{"formula": "Pb1 S3 Se1 Sn2 Zn1", "sg": "Cm", "xc": "MGGAC", "remark": "doubtful: the gap is so narrow that the bands may be inverted", "CBM effective mass [mₑ]": 0.27}
{"formula": "orthorhombic BeSiN2", "case": "+1.5% (001) biaxial strain, out-of-plane dimension fixed", "xc": "DFT-r2SCAN", "CBM effective mass [mₑ]": 0.48}
{"formula": "Cd1 Se1 Te4 Zn4", "sg": "Cm", "case": "applied [0001]–[1-100] shear of +2.4%", "xc": "DFT-PBEsol", "remark": "doubtful: it relaxed to a cell whose proportions differ from the given one's by over 8%", "CBM effective mass [mₑ]": 0.08}
{"formula": "Al1 Ga1 S1 Se1 Te1", "sg": "P1", "case": "biaxially strained by -1.5% in the (100) plane", "xc": "DFT-r2SCAN", "CBM effective mass [mₑ]": 0.33}
{"formula": "C6H6N4O2", "sg": "P-1", "case": "biaxially strained by +1% in the (100) plane", "xc": "r2SCAN+D3(BJ)", "remark": "doubtful", "CBM effective mass [mₑ]": 2.50}
{"formula": "h-BN", "case": "-4.5% (0001) biaxial strain, out-of-plane dimension fixed", "xc": "r2SCAN+rVV10", "CBM effective mass [mₑ]": 0.55}
{"formula": "C1 Cd1 F1 K1 O3", "sg": "P-6m2", "case": "at 6 GPa", "xc": "DFT-PBEsol", "CBM effective mass [mₑ]": 0.41}
{"formula": "Ag2SiSeTe2", "sg": "Cmc21", "case": "-0.8% biaxial strain in the (100) plane", "xc": "DFT-PBEsol", "CBM effective mass [mₑ]": 0.08}
{"formula": "Au2 Bi1 K4 P1", "sg": "Amm2", "case": "-1% uniaxial strain parallel to [100]", "xc": "LMBJ", "CBM effective mass [mₑ]": 0.43}
{"formula": "Mo2 O8 Zr1", "sg": "P-3m1", "case": "at 3 GPa", "xc": "DFT (LDA)", "CBM effective mass [mₑ]": 0.84}
{"formula": "Al4 Ge1 S10 Zr1", "sg": "Amm2", "case": "biaxially strained by -1% in the (100) plane", "xc": "DFT-PBEsol", "CBM effective mass [mₑ]": 0.77}
{"formula": "Al3GaS4F4", "sg": "P3m1", "xc": "DFT (LDA)", "CBM effective mass [mₑ]": 0.35}
{"formula": "O4 Sb1 Y1", "sg": "I4_1/amd", "xc": "MGGAC", "CBM effective mass [mₑ]": 0.45}
{"formula": "As1 Bi1 Ga4 P1 Sb1", "sg": "Pm", "xc": "mBJ", "remark": "doubtful: the gap is so narrow that the bands may be inverted", "CBM effective mass [mₑ]": 0.03}
{"formula": "Li1 Sb1 Sr1", "sg": "P6_3/mmc", "xc": "DFT-PBEsol", "CBM effective mass [mₑ]": 0.35}
{"formula": "scheelite-type PbWO4", "sg": "I41/a", "case": "+0.5% uniaxial strain along [001]", "xc": "DFT-r2SCAN", "CBM effective mass [mₑ]": 1.02}
{"formula": "C4H6N2S2Sn", "sg": "Pmmn", "xc": "rVV10", "remark": "doubtful", "CBM effective mass [mₑ]": 0.73}
{"formula": "Ca2ZnTe3", "sg": "Immm", "xc": "DFT-r2SCAN", "CBM effective mass [mₑ]": 0.86}
{"formula": "Al2 As3 In2 Sb1", "sg": "Fmm2", "case": "at the lattice parameters of In2Ga2As3Sb", "xc": "DFT-PBEsol", "CBM effective mass [mₑ]": 0.05}
{"formula": "Al1 Sc1 Te3", "sg": "Cmc2_1", "xc": "rev-vdW-DF2", "CBM effective mass [mₑ]": 0.54}
{"formula": "C8H32B6CrO2", "sg": "P2_1/c", "case": "at 6 GPa", "xc": "DFT-r2SCAN", "remark": "not the ground state; doubtful: the run may have ended in a false, metastable or unconverged electronic or spin state", "CBM effective mass [mₑ]": 9.06}
{"formula": "C3H9IPb", "sg": "P21/m", "xc": "rVV10", "CBM effective mass [mₑ]": 0.66}
{"formula": "Cd1 S4 Sn3", "sg": "R-3m", "xc": "N12", "remark": "doubtful: the gap is so narrow that the bands may be inverted", "CBM effective mass [mₑ]": 0.16}
{"formula": "delta-GaSe", "sg": "P6_3mc", "case": "applied [1-100]–[11-20] shear of +3%", "xc": "GLLB-SC", "remark": "doubtful", "CBM effective mass [mₑ]": 0.14, "observed": "unstrained GaSe (phase not stated): electron mass 0.5 m_e (in the basal plane, indirect-gap conduction band minimum)"}
{"formula": "K2MnF5", "sg": "P4/mmm", "xc": "rSCAN", "remark": "not the ground state; doubtful: the gap is so narrow that the bands may be inverted", "CBM effective mass [mₑ]": 3.22}
{"formula": "Ba2 Se3 Si1 Te1", "sg": "P2_1/m", "xc": "DFT-r2SCAN", "CBM effective mass [mₑ]": 0.61}
{"formula": "C7H11NO4", "sg": "P2_1", "case": "at 4 GPa", "xc": "rVV10", "remark": "doubtful: two programs disagree under rVV10", "CBM effective mass [mₑ]": 3.89}
{"formula": "La1 N4 Rb2 Re1", "sg": "I-4", "case": "at the lattice parameters of K2LaReN4", "xc": "TM", "CBM effective mass [mₑ]": 0.69}
{"formula": "C4H9NO3", "sg": "P2_12_12_1", "xc": "r2SCAN+D4", "remark": "doubtful", "CBM effective mass [mₑ]": 7.69}
{"formula": "Cd1 Mg2 S2 Te1", "sg": "Cmc2_1", "case": "+4.5% (001) biaxial strain, out-of-plane dimension fixed", "xc": "DFT-r2SCAN", "CBM effective mass [mₑ]": 0.22}
{"formula": "C3H6N8", "sg": "P-1", "case": "biaxially strained by +1% in the (001) plane", "xc": "r2SCAN+D4", "remark": "doubtful", "CBM effective mass [mₑ]": 4.25}
{"formula": "As2 Cs1 K1 Pb2", "sg": "P3m1", "xc": "DFT (LDA)", "CBM effective mass [mₑ]": 0.26}